Compound  Space group  Theory  Theoretical band gap [eV]
AgHg₂InSe₃S  Cm  HSE  0.51